Computed values

We ran CHGNet 0.3.0 (machine-learned potential) on hexagonal GdCuCd(10-10) [P-62m] (19.2 Å thick film) and found that its surface energy γ is 0.78 J m⁻².

When hexagonal Ta2Ni3Al(10-10) [P6_3/mmc] (4.2 Å thick film) is calculated with DFT (PBEsol), the surface energy γ is 2.83 J m⁻².

When the (11-20) surface of La2Au6Al [P-3m1] (12.5 Å film) is calculated with HSE12 (remark: doubtful: it includes the strain energy of another functional's geometry), the surface energy γ is 0.88 J m⁻².

We ran DFT-LDA on tetragonal Y3Ru2Au(110) [P4/mmm] (4.8 Å thick film) (remark: doubtful: it includes the strain energy of another functional's geometry) and found that its surface energy γ is 1.54 J m⁻².

We ran DFT (PBEsol) on orthorhombic Y2CuTe(110) [Cmcm] (7.9 Å thick film) and found that its surface energy γ is 1.15 J m⁻².

When the (0001) surface of MnNi3 [R-3m] (10.1 Å film) is calculated with MEAM (force field), the surface energy γ is 1.54 J m⁻².

We ran DFT (PBEsol) on the (001) surface of CaMgGe [Pnma] (4.1 Å film) and found that its surface energy γ is 0.80 J m⁻².

We ran N12 on tetragonal W3GeSi5(110) [I4mm] (6.8 Å thick film) (remark: doubtful: it includes the strain energy of another functional's geometry) and found that its surface energy γ is 2.58 J m⁻².

We ran PET-OMat-S (machine-learned potential) on tetragonal U2Pd2In(100) [P4/mbm] (11.2 Å thick film) and found that its surface energy γ is 1.28 J m⁻².

We ran HISS on trigonal Zr3Ta2AlC2(11-20) [P3m1] (4.7 Å thick film) (remark: doubtful: it includes the strain energy of another functional's geometry) and found that its surface energy γ is 2.54 J m⁻².

We ran r2SCAN+rVV10 on monoclinic ordered Hg0.5Zn0.5Se(010) [Cm] (4.1 Å thick film) (remark: doubtful: it includes the strain energy of another functional's geometry) and found that its surface energy γ is 0.34 J m⁻².

When hexagonal U2Ni3Al(10-10) [P6_3/mmc] (8.9 Å thick film) is calculated with SevenNet-0 (machine-learned potential), the surface energy γ is 1.50 J m⁻².

When cubic MgRuNiAl(110) [F-43m] (4.2 Å thick film) is calculated with SevenNet-l3i5 (machine-learned potential), the surface energy γ is 1.41 J m⁻².

When the (10-10) surface of Sc4PdNi2Zn [R-3m] (6.5 Å film) is calculated with DFT (PBEsol), the surface energy γ is 1.59 J m⁻².

When tetragonal ordered SrS0.2Se0.8(100) [I4/mmm] (8.7 Å thick film) is calculated with hybrid DFT (HSE06), the surface energy γ is 0.75 J m⁻².

When the (11-20) surface plane of rhombohedral scandium monoxide (ScO) [R-3m] (4.9 Å thick film) is calculated with DFT (r2SCAN), the surface energy γ is 1.33 J m⁻².

We ran vdW-DF3-opt2 on orthorhombic VMo5(100) [Cmmm] (8.8 Å thick film) (remark: doubtful: it includes the strain energy of another functional's geometry) and found that its surface energy γ is 3.15 J m⁻².

When orthorhombic BaZnIn4(110) [Cmcm] (4.5 Å thick film) is calculated with hybrid DFT (HSE06) (remark: doubtful: it includes the strain energy of another functional's geometry), the surface energy γ is 0.58 J m⁻².

When the (10-10) surface of Ba2Ag3In6 [P-62m] (22.3 Å film) is calculated with DFT (r2SCAN), the surface energy γ is 0.63 J m⁻².

When monoclinic HfMoSb4(010) [Cm] (7.2 Å thick film) is calculated with DFT (r2SCAN), the surface energy γ is 1.23 J m⁻².

When tetragonal LaAg2Si2(100) [I4/mmm] (4.3 Å thick film) is calculated with DFT (PBEsol), the surface energy γ is 1.39 J m⁻².

When hexagonal TiPtGa(11-20) [P6_3/mmc] (4.4 Å thick film) is calculated with TM (remark: doubtful: it includes the strain energy of another functional's geometry), the surface energy γ is 2.02 J m⁻².

We ran vdW-DF-cx on rhombohedral Ti4C(10-11) [R-3m] (7.7 Å thick film) (remark: doubtful: it includes the strain energy of another functional's geometry) and found that its surface energy γ is 2.56 J m⁻².

We ran MACE-MPA-0 (machine-learned potential) on tetragonal ErPdAsP(100) [P4/nmm] (5.8 Å thick film) and found that its surface energy γ is 1.20 J m⁻².